Computed values

rSCAN gives CuO (copper oxide) (space group P42/mmc) a density of states within about 0.2 eV of the Fermi level of 0.537 states/eV per atom and a mean Fermi velocity of 3.078 10⁵ m/s.
DFT-PBEsol predicts that CoIn2Si2 (cobalt indium silicide) (space group C2/m) has a density of states within about 0.2 eV of the Fermi level of 0.472 states/eV per atom.
rMS-RPBEl gives Hf6CuTeSe (space group P-6) a density of states within about 0.2 eV of the Fermi level of 0.484 states/eV per atom.
mBEEF predicts that VWSiC3 (space group P3m1) has a density of states within about 0.2 eV of the Fermi level of 0.415 states/eV per atom.
DFT-r2SCAN gives intermetallic Zr3Ti3GaBi2 (space group P-62m) (+1.6% isotropic strain within the (0001) plane) a density of states within about 0.2 eV of the Fermi level of 0.332 states/eV per atom, an energy relative to the unstrained cell of 6.324 meV/atom and a mean in-plane stress, positive in tension of 3.162 GPa.
DFT (LDA) gives SnTiS2Se2 (space group P-1) (lattice parameters set to SnSiS2Se2 values) a density of states within about 0.2 eV of the Fermi level of 0.324 states/eV per atom.
DFT-PBEsol gives intermetallic CrRuFe2 (space group P4/mmm) (remark: doubtful) a density of states within about 0.2 eV of the Fermi level of 1.141 states/eV per atom, a mean Fermi velocity of 3.434 10⁵ m/s, a spin polarisation near the Fermi level of -32.90 %, a largest spin moment on one atom of 1.300 μB, a magnetocrystalline anisotropy (positive for an easy axis) of -0.019 meV/atom and a magnetocrystalline anisotropy per volume (positive for an easy axis) of -0.274 MJ/m³.
DFT-PBEsol predicts that Ca2Fe2N3 (calcium iron nitride) (space group C2/m) (uniaxial strain ε = -1.6% along [010]) has a density of states within about 0.2 eV of the Fermi level of 0.597 states/eV per atom, an energy relative to the unstrained cell of 1.393 meV/atom and a uniaxial stress, positive in tension of -2.240 GPa.